When GaSr₂SiP (P2₁/m, #11) (temperature: 300 K) is calculated with r2SCAN+rVV10, the cubic forces at classical thermal displacements percent of harmonic is 20, the four phonon percent of heat carrying phonons scattering is 9 and the tunnelling percent of conductivity is 3.